Simulation summary

Task: estimate the PET-OMAD-S (machine-learned potential) result for TaNbP<sub>2</sub> (P-6m2).
Answer: C44 179.6 GPa